At the PBEsol+D3(BJ) level, Al3GaS2Se4 in Cm (remark: doubtful: it includes the strain energy of another functional's geometry) shows an excess enthalpy over a mechanical mixture of I41md Ga2SSe2 and I41md Al2SSe2 of 1.945 meV per atom.

At the PBEsol+D3(BJ) level, ordered Al0.5Ga1.5SSe2 in Cm (remark: doubtful: it includes the strain energy of another functional's geometry) shows an excess enthalpy over a mechanical mixture of I41md Ga2SSe2 and I41md Al2SSe2 of 1.852 meV per atom.